Calculated properties

Within GGA-PBEsol, the band of the bend of SiH bonded to three Si (8 modes per cell) at the reacting site before the step Si-H* + Hf(OMe)4 → Si-Hf(OMe)3* + MeOH on 2×1-reconstructed (100) face of silicon with one hydrogen atom chemisorbed on every dimer atom (cell area 1.2 nm²) (remark: not checked against measurements) is found to have a surface-normal component of the infrared intensity per cell of 0.6 km/mol. The band of the bend of CH bonded to two C and Ru (mixed with the C-C stretch of CH bonded to two C and Ru; the highest in wavenumber of 5 such; 2 modes per cell) at the reacting site before the step O-Ru(C5H5)* + H2O → O-Ru(OH)* + CpH (earlier: RuCp2 binds at O-H and loses Cp as CpH) on hydroxylated α-cristobalite SiO2(101) (single silanols, 4.9 OH/nm²) (cell area 1.6 nm²) was studied in GGA-PBEsol (remark: not checked against measurements; rough, from few k-points), where its IR intensity per cell summed over both in-plane directions equals 2.9 km/mol. Within GGA-PBEsol, the band of the C-C stretch of CH3 bonded to C (mixed with the wag of SiH2 bonded to N and O; the lower in wavenumber of 2 such; 2 modes per cell) at the reacting site before the step O-H* + O-SiH2(NEt2)* → (O)2SiH2* + HNEt2 (earlier: SiH2(NEt2)2 binds at O-H and loses NEt2 as HNEt2) on a-InGaZnO4 with 6.9 surface OH sites per nm² (cell area 1.2 nm²) (remark: not checked against measurements; one small patch, and a learned potential made the glass) is found to have a surface-normal component of the infrared intensity per cell of 0.4 km/mol. Within r2SCAN+rVV10, the band of the torsion of CH3 bonded to three Mo (one mode per cell) at the reacting site after the step OMe* → O* + CH3* (earlier: OMe is adsorbed alone) on pristine Mo(110) slab (cell area 1.1 nm²) (remark: not checked against measurements; the product may have lower forms) is found to have a surface-normal component of the infrared intensity per cell of 0.0 km/mol.